DFT results

We ran r²SCAN on TaTi₃N₂ [Cmcm, orthorhombic] and found that its worst-axis resistivity scaling figure of merit ρ0 × λ is 23.9 ×10⁻¹⁶ Ω m².
When Cu3Al2Se6 [I-42d] is calculated with r²SCAN, the elastic tensor component C11 is 57.7 GPa, the elastic tensor component C12 is 42.5 GPa, the elastic tensor component C13 is 36.6 GPa, the elastic tensor component C33 is 58.4 GPa, the elastic tensor component C44 is 20.7 GPa and the elastic tensor component C66 is 30.3 GPa.